Calculations on the Sb_As^{0} defect (site 1 of 2) in In3PAsSb [Pmm2] (24-atom cell, from the pure elements) with rSCAN (remark: doubtful: it includes the strain energy of another functional's geometry) yield a defect formation energy of 0.41 eV.
With PET-MAD-S 1.6 (machine-learned potential), we obtain for a neutral Pt vacancy (5-fold site) in Ca2Pt3InAl4 [P-4m2] (30-atom cell, from the pure elements) a defect formation energy of 3.28 eV.
With DFT (r2SCAN), we obtain for the Vac_Zn^{0} defect (next to 2 S and 2 Se) in ordered ZnS0.25Se0.5Te0.25 [Amm2] (32-atom cell, from the pure elements) a defect formation energy of 3.08 eV.
With WC, we obtain for the P_i^{0} defect in BPSe4 [I-4] (30-atom cell, from the pure elements) (remark: doubtful: it includes the strain energy of another functional's geometry) a defect formation energy of 1.48 eV.
With r2SCAN+SOC, we obtain for the Vac_Ga^{0} defect (site 1 of 3) in Sr2PtZn3Ga4 [P-4m2] (30-atom cell, from the pure elements) (remark: doubtful: it includes the strain energy of another functional's geometry) a defect formation energy of 0.99 eV.
Calculations on the Vac_As^{0} defect in ordered AlP0.5As0.5 [P-4m2] (32-atom cell, from the pure elements) with WC (remark: doubtful: it includes the strain energy of another functional's geometry) yield a defect formation energy of 3.63 eV.
With hybrid DFT (HSE06), we obtain for the H_i^{0} defect in Ca2Pd3Bi [R-3m] (24-atom cell, from the pure elements) (remark: doubtful: it includes the strain energy of another functional's geometry) a defect formation energy of -0.13 eV.
Calculations on a neutral Pb vacancy (site 2 of 3) in MgPb3S3Se [P1] (32-atom cell, from the pure elements) with optB86b-vdW (remark: doubtful: it includes the strain energy of another functional's geometry) yield a defect formation energy of 2.44 eV.
With optB88-vdW, we obtain for the Vac_Mg^{0} defect (11-fold site) in Mg4Au2Sn [R-3m] (28-atom cell, from the pure elements) (remark: doubtful: it includes the strain energy of another functional's geometry) a defect formation energy of 0.71 eV.
Calculations on the Vac_Ga^{0} defect (next to 3 P) in Ga4NP2Sb [P3m1] (32-atom cell, from the pure elements) with hybrid DFT (HSE06) (remark: doubtful: it includes the strain energy of another functional's geometry) yield a defect formation energy of 1.07 eV.
Calculations on the Vac_In^{0} defect (site 2 of 2) in ScIn2N3 [P3m1] (24-atom cell, from the pure elements) with DFT-PBEsol (remark: doubtful: the cell isn't fully relaxed) yield a defect formation energy of 6.43 eV.
With MACE-MPA-0 (machine-learned potential), we obtain for a neutral Cl-on-I antisite in Cs2TeCl4I2 [I4/m] (36-atom cell, from the pure elements) a defect formation energy of -0.60 eV.